| crystal | space group | system | theory | result |
|---|---|---|---|---|
| Al₃VO₄Cl₄ | Fmm2, no. 42 | at the lattice parameters of Sc₃VO₄Cl₄ | HSE06+D3(BJ) | calculated band-gap energy 3.28 eV |
| germanium disulfide | I4̄2d, no. 122 | - | PET-OMat-S (machine-learned potential) | lowest Γ-point phonon frequency excluding acoustic modes (imaginary reported as negative) 86.14 cm-1 |
| Cd₄MgSe₅ (cadmium magnesium selenide) | I4̄m2, no. 119 | - | r2SCAN | electron effective mass 0.13 m_0 |
| intermetallic MoPt₄ | I4/m, no. 87 | ε_biax = -1% in the (001) plane | mBEEF | mean density of states in a window of roughly ±0.2 eV centred on EF 0.870 states/eV per atom; E(ε) − E(0) 4.111 meV atom⁻¹; average in-plane normal stress (+ tensile, − compressive) -4.420 GPa |